Calculated properties

Crystal, Space group, Theory, Remark, Total magnetic moment per atom [μB/atom]
NaTl2ScF6, "Fm-3m, #225", r2SCAN, -, 0.0
Ti5As3, "P63/mcm, #193", r2SCAN, the magnetic order is undecided, 0.2